Crystal; Space group; Case; Method; Remark; Result
Cu; Fm-3m; freestanding (100) thin film (t = 1.07 nm), 6-atomic-layer slab, ordered F adsorption on the top side at 7.8 × 10¹⁴ atoms/cm², conduction along [011] at 300 K, site-projected within atomic spheres; DFT (r2SCAN); -; proportion of the total ballistic conductance G_bal in atomic plane 6, counting from the top 15.9 %
a-In–Ga–Zn–O with cation ratio In:Ga:Zn = 4:2:3; -; "H atom (of a hydroxyl; nearest O at 1.022 and 1.54 Å; its O has Ga at 1.95 Å (which has 3 O), Zn at 2.26 Å (4 O), In at 2.35 Å (5 O)) at interstitial H (charge -1; as a hydroxyl; nearest metals Zn at 2.3 Å, Ga at 2.3 Å, Zn at 2.6 Å, Zn at 2.7 Å and In at 2.7 Å)"; HSE06 on r2SCAN geometries; "such values missed their lab check, which had only other elements; a learned potential made the glass; metals trap two of the electrons, and in HSE06 such forms are almost never as stable as charge +1"; "²H QCC (C_Q) 0.148 MHz; electric-field-gradient (EFG) asymmetry η 0.04"